Simulation summary

Y0.5Bi0.5ScO3/Ba0.5Ca0.5Zr0.25Hf0.75O3 on SrZr0.75Sn0.25O3(001)
functional: a dielectric-dependent hybrid + SOC
VBO (first layer relative to the second layer): 1.24 eV
calculated E_g(first layer): 4.11 eV
calculated E_g(second layer): 5.91 eV

HfS3 on In2Se3-oct
functional: r2SCAN+rVV10 with HSE06 band edges
remark: this method failed a lab check: barrier for holes
VBO (bottom layer relative to the top layer): -0.300 eV

rock-salt TbAs(100) on top of cubic Mo₃Ga(110)
functional: r2SCAN+rVV10
work of interfacial separation: 2.64 J/m^2
minimum atom–atom distance between film and substrate: 2.47 Å
V_CPD: 0.0502 eV

cubic CaS(100)/hexagonal BeO(112̄0) heterojunction
functional: r2SCAN+rVV10 with HSE06 band edges
VBO (film relative to the substrate): 3.07 eV
CBO (film relative to the substrate): -3.13 eV

Im-3m Na(100) on Pm-3m ScPd3(100)
functional: r2SCAN+rVV10
work of interfacial separation: 1.51 J/m^2
minimum atom–atom distance between film and substrate: 2.72 Å
V_CPD: -2.10 eV

orthorhombic LiC(112) on top of hexagonal CdS(112̄0)
functional: r2SCAN+rVV10
work of interfacial separation: 0.480 J/m^2
minimum atom–atom distance between film and substrate: 2.28 Å
interfacial dipole: -0.990 eV

α-MoB(001) on top of tetragonal Sn(100)
functional: r2SCAN+rVV10
work of interfacial separation: 2.16 J/m^2
minimum atom–atom distance between film and substrate: 2.57 Å
V_CPD: 0.628 eV

tetragonal ZnSnAs₂(110)/trigonal SiO₂(101̄1) heterojunction, fit 2
functional: r2SCAN+rVV10 with HSE06 band edges
VBO (film relative to the substrate): 3.60 eV
CBO (film relative to the substrate): -3.62 eV

cubic Ca(100) on top of Ruddlesden-Popper Ca₃Ti₂O₇(100)
functional: r2SCAN+rVV10
minimum atom–atom distance between film and substrate: 2.20 Å
interfacial dipole: 1.24 eV

P63/mmc K3Bi(0001) on P63mc GaN(10-10)
functional: r2SCAN+rVV10 with HSE06 band edges
VBO (film relative to the substrate): 1.28 eV
CBO (film relative to the substrate): -1.75 eV

interface of SiGe (Ge content 28.125%) with SiGe (Ge content 75%), (001) orientation, at the in-plane lattice constant of Ge
functional: HSE06 + SOC
CBO (second layer relative to the first layer): 0.466 eV
VBO (first layer relative to the second layer): -0.234 eV
calculated E_g(first layer): 0.556 eV
calculated E_g(second layer): 0.788 eV

bilayer with ZrSSe on top of Mo₀.₂₅W₀.₇₅Te₂
functional: HSE06 with r2SCAN's spin-orbit shift
remark: unreliable, as it has next to no gap
calculated E_g(bottom layer): 1.22 eV
calculated E_g(top layer): 1.38 eV